{"formula": "Fe6Ga2Al", "sg": "C2/m", "xc": "r2SCAN meta-GGA", "mean Bader charge (Fe) [e]": -0.20, "mean Bader charge (Ga) [e]": -0.10, "mean Bader charge (Al) [e]": 1.39}
{"formula": "KAg3S2", "sg": "Fd-3m", "xc": "r2SCAN meta-GGA", "mean Bader charge (K) [e]": 0.81, "mean Bader charge (Ag) [e]": 0.30, "mean Bader charge (S) [e]": -0.86}
{"formula": "KV4O10", "sg": "Cmcm", "xc": "r²SCAN+U", "mean Bader charge (K) [e]": 0.91, "mean Bader charge (V) [e]": 2.28, "mean Bader charge (O) [e]": -1.00}
{"formula": "CaAg10Al2", "sg": "Fmmm", "xc": "r2SCAN meta-GGA", "mean Bader charge (Ca) [e]": 1.46, "mean Bader charge (Ag) [e]": -0.34, "mean Bader charge (Al) [e]": 0.97}
{"formula": "Sr3Zn2In4", "sg": "C2/m", "xc": "r2SCAN meta-GGA", "mean Bader charge (Sr) [e]": 1.35, "mean Bader charge (Zn) [e]": -0.47, "mean Bader charge (In) [e]": -0.78}
{"formula": "ZrMo4", "sg": "I4/m", "xc": "r2SCAN meta-GGA", "mean Bader charge (Zr) [e]": 1.15, "mean Bader charge (Mo) [e]": -0.29}
{"formula": "Ba2Au3Sb", "sg": "Fmmm", "xc": "r2SCAN meta-GGA", "mean Bader charge (Ba) [e]": 1.38, "mean Bader charge (Au) [e]": -0.72, "mean Bader charge (Sb) [e]": -0.59}
{"formula": "Ca2Ir4Ga3Ge", "sg": "P-4m2", "xc": "r2SCAN meta-GGA", "mean Bader charge (Ca) [e]": 1.46, "mean Bader charge (Ir) [e]": -1.21, "mean Bader charge (Ga) [e]": 0.51, "mean Bader charge (Ge) [e]": 0.39}
{"formula": "Li4AmAs2", "sg": "R-3m", "xc": "r2SCAN meta-GGA", "mean Bader charge (Li) [e]": 0.85, "mean Bader charge (Am) [e]": 1.22, "mean Bader charge (As) [e]": -2.31}
{"formula": "La2YbRhO6", "sg": "P21/c", "xc": "r2SCAN meta-GGA", "mean Bader charge (La) [e]": 2.13, "mean Bader charge (Yb) [e]": 2.04, "mean Bader charge (Rh) [e]": 1.36, "mean Bader charge (O) [e]": -1.28}
{"formula": "La4NiSi3", "sg": "Pmm2", "xc": "r2SCAN meta-GGA", "mean Bader charge (La) [e]": 1.19, "mean Bader charge (Ni) [e]": -1.14, "mean Bader charge (Si) [e]": -1.21}
{"formula": "TaNi2Zn", "sg": "Fm-3m", "xc": "r2SCAN meta-GGA", "mean Bader charge (Ta) [e]": 1.26, "mean Bader charge (Ni) [e]": -0.66, "mean Bader charge (Zn) [e]": 0.07}